Computed values

compound, case, theory, remark, result
amorphous InGaZnO4, "In atom (bonded to 5 O at 2.02 to 2.35 Å), defect-free, quenched sample 2", r2SCAN, "such values missed their lab check, which had only other elements; a learned potential made the glass; the sign means little, as η is near 1", quadrupole coupling C_Q of ¹¹⁵In -307 MHz; field-gradient asymmetry η 0.91
amorphous indium gallium zinc oxide with an atomic ratio of In:Ga:Zn = 2:2:1, "In atom (bonded to 5 O; 2.75 Å from the defect) at interstitial H (charge +1; as a hydroxyl; nearest metals Ga at 2.3 Å, Ga at 2.4 Å, Ga at 2.6 Å, Zn at 2.7 Å and In at 2.7 Å)", LAK on r²SCAN geometries, "such values missed their lab check, which had only other elements; a learned potential made the glass; the sign means little, as η is near 1", quadrupole coupling C_Q of ¹¹⁵In 114 MHz
amorphous indium gallium zinc oxide with an atomic ratio of In:Ga:Zn = 2:1:1, "In atom (bonded to 6 O at 2.05 to 2.45 Å), defect-free, quenched sample 6", HSE06 on r²SCAN geometries, "such values missed their lab check, which had only other elements; a learned potential made the glass", quadrupole coupling C_Q of ¹¹⁵In -268 MHz
amorphous oxide of In and Ga in the atomic ratio 3:1, "In atom (bonded to 5 O; 3.03 Å from the defect) at interstitial H (charge +1; as a hydroxyl; nearest metals In at 2.7 Å, In at 2.8 Å, In at 2.8 Å, In at 3.0 Å and In at 3.0 Å)", HSE06 on r²SCAN geometries, "such values missed their lab check, which had only other elements; a learned potential made the glass; includes a lasting rearrangement of the glass", quadrupole coupling C_Q of ¹¹⁵In 128 MHz
amorphous In-Zn oxide (In:Zn = 2:1), "In atom (with a share of the trapped electrons; neighbours O at 2.09, 2.11 and 2.18 Å; nearest metal In at 3.06 Å; 2.81 Å from the defect) at interstitial H (charge -1; as a hydroxyl; nearest metals Zn at 2.5 Å, Zn at 2.6 Å, In at 2.6 Å, In at 2.6 Å and In at 2.8 Å)", LAK on r²SCAN geometries, "such values missed their lab check, which had only other elements; a learned potential made the glass; it may ionize in a larger cell; metals trap two of the electrons, and in HSE06 such forms are almost never as stable as charge +1; includes a lasting rearrangement of the glass", quadrupole coupling C_Q of ¹¹⁵In 176 MHz; field-gradient asymmetry η 0.67
amorphous In-Ga-Zn oxide (In:Ga:Zn = 10:1:1), "In atom (bonded to 5 O; 2.50 Å from the defect) at an O vacancy (charge 0; the missing O was bonded to 3 In; nearest metals In at 1.3 Å, In at 1.9 Å, In at 2.5 Å, In at 3.6 Å and In at 3.6 Å)", HSE06 on r²SCAN geometries, "such values missed their lab check, which had only other elements; a learned potential made the glass; includes a lasting rearrangement of the glass", quadrupole coupling C_Q of ¹¹⁵In -373 MHz
amorphous In-Ga oxide (In:Ga = 1:1), "In atom (neighbours O at 2.12, 2.13, 2.15, 2.22 and 2.26 Å; H at 1.83 Å; nearest metal Ga at 3.06 Å; 1.83 Å from the defect) at interstitial H (charge -1; as H on metal; nearest metals In at 1.8 Å, Ga at 2.3 Å, Ga at 2.9 Å, In at 3.0 Å and Ga at 3.2 Å)", r2SCAN, "such values missed their lab check, which had only other elements; a learned potential made the glass; usually not the lowest form at this charge", quadrupole coupling C_Q of ¹¹⁵In -174 MHz; field-gradient asymmetry η 0.41
amorphous indium gallium zinc oxide with an atomic ratio of In:Ga:Zn = 1:2:1, "In atom (bonded to 5 O; 3.77 Å from the defect) at interstitial H (charge +1; as a hydroxyl; nearest metals Ga at 2.4 Å, Zn at 2.7 Å, In at 2.7 Å, Ga at 2.8 Å and In at 3.0 Å)", LAK on r²SCAN geometries, "such values missed their lab check, which had only other elements; a learned potential made the glass; the sign means little, as η is near 1", quadrupole coupling C_Q of ¹¹⁵In -181 MHz
amorphous oxide of In and Zn in the atomic ratio 1:1, "In atom (with a share of the trapped electrons; neighbours O at 2.25, 2.26, 2.31, 2.33 and 2.50 Å; nearest metal Zn at 3.04 Å; 2.6 Å from the defect) at interstitial H (charge -1; as a hydroxyl; nearest metals In at 2.6 Å, Zn at 2.6 Å, In at 2.6 Å, Zn at 2.7 Å and In at 2.9 Å)", LAK on r²SCAN geometries, "such values missed their lab check, which had only other elements; a learned potential made the glass; it may ionize in a larger cell; metals trap two of the electrons, and in HSE06 such forms are almost never as stable as charge +1", quadrupole coupling C_Q of ¹¹⁵In -178 MHz; field-gradient asymmetry η 0.73
amorphous indium gallium zinc oxide with an atomic ratio of In:Ga:Zn = 3:1:2, "In atom (bonded to 5 O at 2.07 to 2.23 Å), defect-free, quenched sample 5", HSE06 on r²SCAN geometries, "such values missed their lab check, which had only other elements; a learned potential made the glass", quadrupole coupling C_Q of ¹¹⁵In 341 MHz
amorphous In-Ga-Zn oxide (In:Ga:Zn = 4:1:1), "In atom (bonded to 5 O and 1 H; to 5 O without the defect; 2.10 Å from the defect) at an O vacancy holding one H (charge +1; as H on metal; the missing O was bonded to 3 In and 1 Zn; nearest metals Zn at 1.9 Å, In at 2.1 Å, In at 2.2 Å, In at 2.4 Å and In at 3.6 Å)", HSE06 on r²SCAN geometries, "such values missed their lab check, which had only other elements; a learned potential made the glass", quadrupole coupling C_Q of ¹¹⁵In 226 MHz
amorphous In-Ga-Zn oxide (In:Ga:Zn = 5:1:6), "In atom (bonded to 5 O and 1 H; to 6 O without the defect; 1.93 Å from the defect) at an O vacancy holding one H (charge +1; as H on metal; the missing O was bonded to 1 In and 3 Zn; nearest metals Zn at 1.8 Å, In at 2.1 Å, Zn at 2.4 Å, Zn at 2.4 Å and In at 3.6 Å)", LAK on r²SCAN geometries, "such values missed their lab check, which had only other elements; a learned potential made the glass", quadrupole coupling C_Q of ¹¹⁵In 79 MHz
amorphous In-Ga-Zn oxide (In:Ga:Zn = 4:2:3), "In atom (bonded to 5 O; 3.57 Å from the defect) at an O vacancy holding two H (charge +2; as one H on metal and a hydroxyl; the missing O was bonded to 2 In and 2 Ga; nearest metals Ga at 1.8 Å, Ga at 2.2 Å, In at 2.4 Å, In at 2.5 Å and Zn at 3.5 Å)", HSE06 on r²SCAN geometries, "such values missed their lab check, which had only other elements; a learned potential made the glass", quadrupole coupling C_Q of ¹¹⁵In -169 MHz
amorphous indium gallium zinc oxide with an atomic ratio of In:Ga:Zn = 1:1:4, "In atom (bonded to 5 O; to 6 O without the defect; 2.55 Å from the defect) at an O vacancy (charge +2; the missing O was bonded to 1 In and 3 Zn; nearest metals Zn at 2.4 Å, Zn at 2.4 Å, Zn at 2.4 Å, In at 2.6 Å and Zn at 3.1 Å)", r2SCAN, "such values missed their lab check, which had only other elements; a learned potential made the glass; includes a lasting rearrangement of the glass; the sign means little, as η is near 1", quadrupole coupling C_Q of ¹¹⁵In 150 MHz; field-gradient asymmetry η 0.90